We ran HSE06 hybrid DFT on the (11-20) surface plane of strontium vanadium zinc fluoride (SrVZnF₆) [P312] (film 10.8 angstroms in thickness) and found that its ionization energy is 4.91 eV.

We ran HSE06 hybrid DFT on a (010)-oriented BC₂CsF₈ surface [P2₁/m] (film 3.8 angstroms in thickness) and found that its ionization energy is 8.26 eV.

We ran HISS on the (100) surface plane of sodium magnesium indium selenide (NaMg₂InSe₄) [I-42m] (film 6.2 angstroms in thickness) and found that its ionization energy is 6.33 eV.

We ran DFT (PBEsol) on the (11-20) surface plane of Sr-Cu-Bi compound SrCuBi [R3m] (film 9.1 angstroms in thickness) and found that its ionization energy is 3.46 eV.

We ran mBEEF on a thin film exposing the (10-10) face of AlO₃Si (thickness t ≈ 8 Å (ordered-cell indices)) and found that its ionization energy is 6.38 eV.

When a (100)-oriented AsSbSr₃ surface [Pmmn] (film 4.7 angstroms in thickness) is calculated with DFT (PBEsol), the ionization energy is 2.85 eV.

When the (100) surface plane of silver mercury aluminum sulfide (AgHg₂AlS₄) [I-42m] (film 8.6 angstroms in thickness) is calculated with HISS, the ionization energy is 7.33 eV.

We ran HSE06@PBE on the (100) surface plane of aluminum gallium nitride (AlGa₂N₃) [Cmc2₁] (film 4.7 angstroms in thickness) and found that its ionization energy is 6.36 eV.